DFT results

r2SCAN+rVV10 gives orthorhombic ZnBeO2 (320) (space group Pna2_1) a surface formation energy of 1.50 J m-2.
r2SCAN meta-GGA gives cubic Zr4Os2N (110) (space group Fd-3m) a surface formation energy of 2.25 J m-2.
r2SCAN meta-GGA predicts that Mg2Ga5 (space group I4/mmm) has a Drude plasma frequency calculated with r2SCAN of 4.91 eV, a line resistivity at 8 nm linewidth and 300 K (square cross-section, r2SCAN) of 32.7 μΩ·cm, a ρph(77 K) from Ziman's formula with r2SCAN of 2.82 μΩ·cm, a r2SCAN Drude scattering time τ at room temperature of 12.3 fs, a phonon-limited (1/ρ)(dρ/dT) at room temperature of 0.358 % per K and a r2SCAN electrical resistivity anisotropy ratio (max/min) of 2.12.
r2SCAN meta-GGA predicts that stannite-type Ag2ZnSnS4 has a phononic thermal conductivity κph parallel to the crystallographic a axis at room temperature from the BTE at the r2SCAN level of 1.58 W/m·K, a κph(300 K) parallel to b from the Peierls–Boltzmann equation at the r²SCAN level of 1.58 W/m·K, a c-axis κ_lat at room temperature from first-principles Boltzmann transport (r²SCAN) of 0.84 W/m·K, a MFP below which phonons contribute 50% of κ_lat at room temperature (r²SCAN, BTE) of 7.4 nm, an isotope-pure κph at room temperature, averaged over directions (BTE, r2SCAN) of 1.34 W/m·K and a 4ph share of heat-carrying phonon scattering at room temperature in r2SCAN of 31.8 %.